crystal; system; functional; remark; formation energy of the O-rich interface from the stoichiometric one, referenced to O2 at 0 K without correction [eV per O added]
a shorted capacitor of polar (Pca21) Hf0.5Zr0.5O2 (111) between Pt(111) electrodes; 6 cation planes thick, ordered alloy, fcc Pt strained to fit the film, abrupt single-domain model, polarization counted from cubic fluorite, with 1/2 O added for each outermost cation at its top interface, polarized toward the top interface; LDA on r²SCAN+rVV10 geometries; "not checked against measurements; an electrode reconstructed; the film became distorted at an interface; an electrode reconstructed in the reference capacitor; includes any change in the interface's reconstruction"; -1.94